We ran ωB97M-V//ωB97X-D3(BJ) on gaseous MoCl5(NHtBu) (name: (tert-butylamido)pentachloromolybdenum) (remark: not checked against measurements) and found that its vertical photodetachment energy of the anion (loosely associated fragments) is 4.27 eV.

We ran B2GP-PLYP-D3(BJ)//ωB97X-D3(BJ) on gaseous BCl2(OtBu) (name: (tert-butoxy)dichloroborane) (remark: not checked against measurements; the ion is at best metastable) and found that its vertical photodetachment energy of the anion is 1.29 eV.

When gaseous Rh(hfac) (name: (hexafluoroacetylacetonato)rhodium) is calculated with B2GP-PLYP-D3(BJ)//ωB97X-D3(BJ) (remark: not checked against measurements), the vertical photodetachment energy of the anion is 1.63 eV.

We ran ωB97M-V//ωB97X-D3(BJ) on gaseous W(OMe)4 (name: tetramethoxotungsten) (remark: not checked against measurements; spin-contaminated) and found that its vertical photodetachment energy of the anion is 1.18 eV.

When gaseous Si(CH2SiMe3)F3 (name: trifluoro(trimethylsilylmethyl)silane) is calculated with r2SCAN-D4//ωB97X-D3(BJ) (remark: not checked against measurements; the ion is at best metastable), the vertical photodetachment energy of the anion is 1.89 eV.

When gaseous HfCpCl (name: chloro(cyclopentadienyl)hafnium) is calculated with CCSD(T)//ωB97X-D3(BJ) (remark: not checked against measurements), the vertical photodetachment energy of the anion is 0.82 eV.

When gaseous YCp (name: (cyclopentadienyl)yttrium) is calculated with ωB97M-V//ωB97X-D3(BJ) (remark: not checked against measurements), the vertical photodetachment energy of the anion is 0.28 eV.

When gaseous Zr(MeCp) (name: (methylcyclopentadienyl)zirconium) is calculated with CCSD(T)//ωB97X-D3(BJ) (remark: not checked against measurements), the vertical photodetachment energy of the anion is 0.87 eV.

We ran ωB97M-V//ωB97X-D3(BJ) on gaseous PH(NH2) (name: amidohydridophosphorus) (remark: not checked against measurements) and found that its vertical photodetachment energy of the anion is 1.00 eV.

When gaseous Ru(OH) (name: hydroxoruthenium) is calculated with PBE0-D3(BJ)//ωB97X-D3(BJ) (remark: not checked against measurements; a ground state's spin is unsure; not a one-electron transition, so may not be a spectrum's first strong band), the vertical photodetachment energy of the anion is 0.98 eV.

We ran r2SCAN-D4//ωB97X-D3(BJ) on gaseous LiH (name: lithium hydride) (remark: not checked against measurements; more diffuse functions might bind the anion more) and found that its vertical photodetachment energy of the anion is 0.39 eV.

We ran ωB97M-V//ωB97X-D3(BJ) on gaseous Te(iPr)2 (name: diisopropyltellurium) (remark: not checked against measurements; spin-contaminated; the ion is at best metastable) and found that its vertical photodetachment energy of the anion (loosely associated fragments) is 1.86 eV.

We ran ωB97M-V//ωB97X-D3(BJ) on gaseous CoHF2 (name: difluorohydridocobalt) (remark: not checked against measurements; not a one-electron transition, so may not be a spectrum's first strong band) and found that its vertical photodetachment energy of the anion is 3.90 eV.

We ran B2GP-PLYP-D3(BJ)//ωB97X-D3(BJ) on gaseous Mo(CO)(NO) (name: carbonyl(nitrosyl)molybdenum) (remark: not checked against measurements; the double hybrid and the other functionals disagree; spin-contaminated; not a one-electron transition, so may not be a spectrum's first strong band) and found that its vertical photodetachment energy of the anion is 1.96 eV.

When gaseous Si2H5Cl (name: chlorodisilane) is calculated with PBE0-D3(BJ)//ωB97X-D3(BJ) (remark: not checked against measurements), the vertical photodetachment energy of the anion is 1.80 eV.

When gaseous PhCN (name: benzonitrile) is calculated with PBE0-D3(BJ)//ωB97X-D3(BJ) (remark: not checked against measurements), the vertical photodetachment energy of the anion is 0.33 eV.

When gaseous HN3 (name: hydrazoic acid) is calculated with PBE0-D3(BJ)//ωB97X-D3(BJ) (remark: not checked against measurements; the ion is at best metastable), the vertical photodetachment energy of the anion is 1.36 eV.

When gaseous ZnEt2(thf) (name: diethyl(tetrahydrofuran)zinc) is calculated with ωB97M-V//ωB97X-D3(BJ) (remark: not checked against measurements; the ion is at best metastable), the vertical photodetachment energy of the anion (loosely associated fragments) is 0.26 eV.

We ran ωB97M-V//ωB97X-D3(BJ) on gaseous FeF(CO)2 (name: dicarbonylfluoroiron) (remark: not checked against measurements; spin-contaminated) and found that its vertical photodetachment energy of the anion is 2.19 eV.

When gaseous NF2Br (name: bromodifluoroamine) is calculated with PBE0-D3(BJ)//ωB97X-D3(BJ) (remark: not checked against measurements; not a one-electron transition, so may not be a spectrum's first strong band), the vertical photodetachment energy of the anion (loosely associated fragments) is 3.39 eV.

We ran CCSD(T)//ωB97X-D3(BJ) on gaseous Sb(NMe2) (name: (dimethylamido)antimony) (remark: not checked against measurements) and found that its vertical photodetachment energy of the anion is 1.06 eV.

When gaseous CF3CH=CHCF3 (name: (E)-1,1,1,4,4,4-hexafluoro-2-butene) is calculated with PBE0-D3(BJ)//ωB97X-D3(BJ) (remark: not checked against measurements), the vertical photodetachment energy of the anion is 1.36 eV.

We ran CCSD(T)//ωB97X-D3(BJ) on gaseous AlCl3(NHMe2) (name: trichloro(dimethylamine)aluminium) (remark: not checked against measurements; the ion is at best metastable) and found that its vertical photodetachment energy of the anion is 1.51 eV.

When gaseous TiI3 (name: titanium triiodide) is calculated with ωB97M-V//ωB97X-D3(BJ) (remark: not checked against measurements; unsure, as CCSD(T) disagrees; probably a little low, as the bonds to iodine come out too short), the vertical photodetachment energy of the anion is 3.07 eV.